Compound  Space group  Functional  ion-clamped dielectric constant
GaGeBr5  #2  r²SCAN  3.79